Calculated properties

| formula | system | method | remark | activation barrier (from the adsorbed state) [eV] | transition-state energy (relative to the separated reactants) [eV] | reverse barrier (from the adsorbed products) [eV] | overall barrier (largest rise from any state to a later one, desorption included) [eV] |
|---|---|---|---|---|---|---|---|
| α-cristobalite SiO2(101) with 4.9 single silanols per nm² | reaction O-MoCl4* + Si2H6 → O-MoHCl3* + SiH2(SiH3)Cl (ligand swap with a co-reactant; following O-H* + MoCl5 → O-MoCl4* + HCl; the grafted Mo is bonded to one O of the surface), 1.63 nm² cell | RPBE//r²SCAN+rVV10 | not checked against measurements | 0.82 | 1.04 | 0.64 | 1.04 |